Calculated properties

Calculations on an N atom (in C4H11N; bonded to 2 H and C, and to Si of the surface; donating 2 H bonds to Cl) of reacted tBuNH2 (bonded to the surface, from which Cl came loose) on Si(100)-(2×1), with one Cl on each dimer atom (coverage 0.85 per nm²) with PBEsol ΔSCF on r²SCAN+rVV10 geometries (remark: other products may be lower) yield a N 1s core ionization energy (relative to the vacuum level of the surface with no adsorbate, calibrated using one experimental peak) of 405.86 eV. Calculations on a surface N atom (bonded to 2 H and Si, and to Ni of the adsorbate; donating an H bond to N; level with the adsorbate-free surface's top heavy atom) beside the adsorbed product of the step Ni(CO)4 → Ni(CO)3* + CO on β-Si3N4 (0001) with surface densities of 6.0 nm⁻² for NH2 and 6.0 nm⁻² for NH (at a coverage of 0.67/nm²) with HSE06 ΔSCF on r²SCAN+rVV10 geometries (remark: its lab check passed, but had no case like this; the product may have lower forms) yield a N 1s core ionization energy (relative to the vacuum level of the surface with no adsorbate, calibrated using one experimental peak) of 402.42 eV and a ΔEB(N 1s) relative to the substrate line of 1.99 eV.